First-principles data

crystal  space group  system  method  remark  result
pyrite-type SiP2  Pa-3  antimony-on-silicon substitution (Sb_Si), 1 in 8  optB86b-vdW  -  mean density of states in a window of roughly ±0.4 eV centred on EF 0.138 states/eV per atom
Ba2MgReO6  Fm-3m  neutral O vacancy, 30-atom cell  GGA-PBE  doubtful  mean density of states in a window of roughly ±0.4 eV centred on EF 0.376 states/eV per atom; spin polarization around the Fermi energy 72.67 %
GaBNSb  R3m  Zn substituting for B, 1 in 7  DFT-LDA  -  mean density of states in a window of roughly ±0.4 eV centred on EF 0.173 states/eV per atom
ordered Hf0.25Zr0.75C  Pm-3m  -  GGA-PBEsol  -  mean density of states in a window of roughly ±0.4 eV centred on EF 0.153 states/eV per atom
ordered Al0.75In0.25  R-3m  gallium-on-indium substitution (Ga_In), under -1.5% of biaxial strain in the (111) plane, 1 in 9  GGA-PBE  -  mean density of states in a window of roughly ±0.4 eV centred on EF 0.443 states/eV per atom
ordered Hf0.8Zr0.2C  R-3m  tungsten-on-hafnium substitution (W_Hf) (site 1 of 2), 25% W  GGA-PBE  -  mean density of states in a window of roughly ±0.4 eV centred on EF 0.216 states/eV per atom
TiWAl6  P4/mmm  iron-on-tungsten substitution (Fe_W), 1 in 4  r2SCAN meta-GGA  -  mean density of states in a window of roughly ±0.4 eV centred on EF 0.228 states/eV per atom; spin polarization around the Fermi energy 4.91 %; net spin magnetization integrated over the cell 2.073 μB; maximum atom-resolved spin moment 2.304 μB
SnSi7C4Ge4  P3m1  gallium-on-silicon substitution (Ga_Si) (site 4 of 7), 14.3% Ga  AM05  -  mean density of states in a window of roughly ±0.4 eV centred on EF 0.137 states/eV per atom
CoPt2Ni  P2/m  neutral vacant platinum site (Va_Pt) (site 1 of 2), 32-atom cell  r2SCAN meta-GGA  -  mean density of states in a window of roughly ±0.4 eV centred on EF 0.887 states/eV per atom; spin polarization around the Fermi energy -61.13 %; net spin magnetization integrated over the cell 29.56 μB; maximum atom-resolved spin moment 2.221 μB
α-SnO  P4/nmm  neutral vacant oxygen site (Va_O), under -0.75% of biaxial strain in the (001) plane, 32-atom cell  PBE+D3(BJ)  -  mean density of states in a window of roughly ±0.4 eV centred on EF 0.059 states/eV per atom
WVS2Se2  P3m1  niobium-on-tungsten substitution (Nb_W), 1 in 4  DFT-LDA  -  mean density of states in a window of roughly ±0.4 eV centred on EF 0.481 states/eV per atom; spin polarization around the Fermi energy -9.64 %; net spin magnetization integrated over the cell 2.204 μB; maximum atom-resolved spin moment 0.530 μB
ThPtPb  P-62m  -  rev-vdW-DF2  -  mean density of states in a window of roughly ±0.4 eV centred on EF 0.717 states/eV per atom
fluorite-type CoSi2  Fm-3m  neutral Si vacancy, 24-atom cell  r2SCAN meta-GGA  -  mean density of states in a window of roughly ±0.4 eV centred on EF 0.407 states/eV per atom
Ir2PtNiSi4  Pm  -  DFT-LDA  -  mean density of states in a window of roughly ±0.4 eV centred on EF 0.238 states/eV per atom
TaNb3O8  Cmmm  neutral Nb vacancy (site 2 of 2), 24-atom cell  GGA-PBEsol  -  mean density of states in a window of roughly ±0.4 eV centred on EF 0.197 states/eV per atom
WMoS2O2  Cmmm  -  GGA-PBE  -  mean density of states in a window of roughly ±0.4 eV centred on EF 0.556 states/eV per atom
ordered LaIn0.5Ga5.5  Cm  -  DFT-LDA  doubtful  mean density of states in a window of roughly ±0.4 eV centred on EF 0.166 states/eV per atom
CSi7  Amm2  neutral vacant carbon site (Va_C), 32-atom cell  GFN1-xTB (tight binding)  -  mean density of states in a window of roughly ±0.4 eV centred on EF 0.309 states/eV per atom
ordered Ta0.6Nb0.4C  C2/m  neutral vacant niobium site (Va_Nb), 30-atom cell  rev-vdW-DF2  -  mean density of states in a window of roughly ±0.4 eV centred on EF 0.281 states/eV per atom
TaSi4C5  R3m  boron-on-carbon substitution (B_C) (site 5 of 5), 20% B  r2SCAN meta-GGA  -  mean density of states in a window of roughly ±0.4 eV centred on EF 0.253 states/eV per atom
Fe7Co  Im-3m  manganese-on-cobalt substitution (Mn_Co), 1 in 4  GGA-PBEsol  -  mean density of states in a window of roughly ±0.4 eV centred on EF 0.919 states/eV per atom; spin polarization around the Fermi energy 25.02 %; net spin magnetization integrated over the cell 68.08 μB; maximum atom-resolved spin moment 2.308 μB
InGaSbBi  R3m  neutral vacant indium site (Va_In), 28-atom cell  GGA-PBEsol  -  mean density of states in a window of roughly ±0.4 eV centred on EF 0.307 states/eV per atom
Ti2CSn MAX phase  P63/mmc  indium-on-tin substitution (In_Sn), under +1.6% of biaxial strain in the (0001) plane (on the ordered crystal's own axes), 1 in 8  GGA-PBEsol  -  mean density of states in a window of roughly ±0.4 eV centred on EF 0.471 states/eV per atom
fluorite-type AuGa2  -  mercury-on-gallium substitution (Hg_Ga), 1 in 16  r2SCAN meta-GGA  -  mean density of states in a window of roughly ±0.4 eV centred on EF 0.294 states/eV per atom